DFT results

According to PBE, TiTaSi2 (Immm) (+2% biaxial strain in the (010) plane) has a density of electronic states g(E) within roughly 0.2 eV on either side of the Fermi level of 0.540 states/eV per atom, an average Fermi velocity of 5.265 10⁵ m/s, an E_strain of 12.67 meV per atom and an average in-plane stress (tensile positive) of 6.247 GPa.
At the rev-vdW-DF2 level, WSbCl (P-6m2, no. 187) shows a density of electronic states g(E) within roughly 0.2 eV on either side of the Fermi level of 0.768 states/eV per atom.
At the r2SCAN level, NiAs-type NiS shows a density of electronic states g(E) within roughly 0.2 eV on either side of the Fermi level of 0.640 states/eV per atom and an average Fermi velocity of 3.401 10⁵ m/s.
According to PBEsol, Pb2RuSnO6 (C2/m, no. 12) has a density of electronic states g(E) within roughly 0.2 eV on either side of the Fermi level of 0.447 states/eV per atom, a spin polarisation of the electronic states near the Fermi level of -92.61 % and a max. atomic spin moment ms of 1.292 Bohr magnetons.
At the r2SCAN level, NbP (P-6m2, no. 187) shows a density of electronic states g(E) within roughly 0.2 eV on either side of the Fermi level of 0.233 states/eV per atom and an average Fermi velocity of 3.405 10⁵ m/s.
According to PBEsol, MAX-phase Nb2GaC (keeping the Nb2AlC lattice) has a density of electronic states g(E) within roughly 0.2 eV on either side of the Fermi level of 0.438 states/eV per atom.
According to vdW-DF, Sr2ZrRuO6 (I4/m, no. 87) (keeping the Sr2HfZrO6 lattice) has a density of electronic states g(E) within roughly 0.2 eV on either side of the Fermi level of 0.316 states/eV per atom, a spin polarisation of the electronic states near the Fermi level of -99.26 % and a max. atomic spin moment ms of 1.365 Bohr magnetons.
According to LDA, CoFe2 (Cmmm, no. 65) has a density of electronic states g(E) within roughly 0.2 eV on either side of the Fermi level of 0.832 states/eV per atom, a spin polarisation of the electronic states near the Fermi level of -14.58 % and a max. atomic spin moment ms of 2.494 Bohr magnetons.
According to rev-vdW-DF2, ZrPtP2Br2 (Pm, no. 6) (remark: doubtful) has a density of electronic states g(E) within roughly 0.2 eV on either side of the Fermi level of 0.287 states/eV per atom.
According to r2SCAN, Sn4ZnSe5 (I4/mmm, no. 139) (remark: doubtful) has a density of electronic states g(E) within roughly 0.2 eV on either side of the Fermi level of 0.052 states/eV per atom.
According to PBEsol, CrFeBi2 (P-3m1, no. 164) (keeping the CrFeSb2 lattice) has a density of electronic states g(E) within roughly 0.2 eV on either side of the Fermi level of 0.749 states/eV per atom, an average Fermi velocity of 3.517 10⁵ m/s, a spin polarisation of the electronic states near the Fermi level of 34.14 % and a max. atomic spin moment ms of 2.443 Bohr magnetons.
At the LDA level, TiWAgCu2 (I4mm, no. 107) shows a density of electronic states g(E) within roughly 0.2 eV on either side of the Fermi level of 0.887 states/eV per atom.
At the PBEsol level, PbGe3 (R3m) shows a density of electronic states g(E) within roughly 0.2 eV on either side of the Fermi level of 0.141 states/eV per atom.
According to r2SCAN, SnSi6C3 (Cm, no. 8) (under an applied pressure of 6 GPa) has a density of electronic states g(E) within roughly 0.2 eV on either side of the Fermi level of 0.189 states/eV per atom.
According to LDA, HgCdSTe (R3m, no. 160) (keeping the HgZnSTe lattice) has a density of electronic states g(E) within roughly 0.2 eV on either side of the Fermi level of 0.048 states/eV per atom.
At the PBEsol level, SnSi3 (Pmma, no. 51) (keeping the GeSi3 lattice) shows a density of electronic states g(E) within roughly 0.2 eV on either side of the Fermi level of 0.118 states/eV per atom.
At the PW91 level, SnGe (P6_3mc, no. 186) shows a density of electronic states g(E) within roughly 0.2 eV on either side of the Fermi level of 0.043 states/eV per atom.
According to r2SCAN, Cu2NbN2Br (P-6m2, no. 187) (+4.5% (10-10) biaxial strain) has a density of electronic states g(E) within roughly 0.2 eV on either side of the Fermi level of 0.693 states/eV per atom.
At the PBE level, Ti4CdSnC2 (P-6m2) (on the lattice of Zr4CdSnC2) shows a density of electronic states g(E) within roughly 0.2 eV on either side of the Fermi level of 0.701 states/eV per atom.
At the RPBE level, MoSi2-type Hf2Cu (+1.2% [001] uniaxial strain) shows a density of electronic states g(E) within roughly 0.2 eV on either side of the Fermi level of 0.488 states/eV per atom and an average Fermi velocity of 4.074 10⁵ m/s.
At the PBE level, RbB2C6 (Amm2, no. 38) (keeping the CsB2C6 lattice) shows a density of electronic states g(E) within roughly 0.2 eV on either side of the Fermi level of 0.228 states/eV per atom.
According to rSCAN, CdSiO2 (P-6m2, no. 187) has a density of electronic states g(E) within roughly 0.2 eV on either side of the Fermi level of 0.046 states/eV per atom.
At the rev-vdW-DF2 level, CdZnPBr (R3m) shows a density of electronic states g(E) within roughly 0.2 eV on either side of the Fermi level of 0.125 states/eV per atom.
According to PBE, PdCd3 (Pm-3m, no. 221) has a density of electronic states g(E) within roughly 0.2 eV on either side of the Fermi level of 0.319 states/eV per atom, an average Fermi velocity of 11.92 10⁵ m/s, a Hill-averaged shear modulus GH of 23.72 GPa, an isotropic Young's modulus in the Voigt–Reuss–Hill (VRH) scheme of 64.97 GPa, an elastic stiffness c11 of 98.41 GPa and an elastic stiffness c12 of 75.13 GPa.
At the PBEsol level, Ru2CoNi (R-3m) shows a density of electronic states g(E) within roughly 0.2 eV on either side of the Fermi level of 1.290 states/eV per atom, an average Fermi velocity of 3.506 10⁵ m/s, a spin polarisation of the electronic states near the Fermi level of -4.09 % and a max. atomic spin moment ms of 0.997 Bohr magnetons.
According to PBE, TiAl (P-6m2) (at 12 GPa) has a density of electronic states g(E) within roughly 0.2 eV on either side of the Fermi level of 1.126 states/eV per atom and an average Fermi velocity of 3.162 10⁵ m/s.
At the LDA (VWN) level, ZrSiO (P4/nmm, no. 129) shows a density of electronic states g(E) within roughly 0.2 eV on either side of the Fermi level of 0.206 states/eV per atom.
At the optB88-vdW level, ZrPtAs2Cl2 (P2/m, no. 10) shows a density of electronic states g(E) within roughly 0.2 eV on either side of the Fermi level of 0.352 states/eV per atom.
According to PBE, WMo2 (Fmmm, no. 69) (+3% [001] uniaxial strain) has a density of electronic states g(E) within roughly 0.2 eV on either side of the Fermi level of 0.575 states/eV per atom and an average Fermi velocity of 7.360 10⁵ m/s.
At the PBEsol level, hcp Mo shows a density of electronic states g(E) within roughly 0.2 eV on either side of the Fermi level of 1.300 states/eV per atom, an average Fermi velocity of 5.182 10⁵ m/s and a ΔE vs. BCC of 435.8 meV per atom.
According to PBEsol, PbSiGe2 (R3m, no. 160) has a density of electronic states g(E) within roughly 0.2 eV on either side of the Fermi level of 0.144 states/eV per atom.
At the rev-vdW-DF2 level, TaNb4N5 (Cm) (+3% biaxial strain in the (001) plane) shows a density of electronic states g(E) within roughly 0.2 eV on either side of the Fermi level of 0.091 states/eV per atom.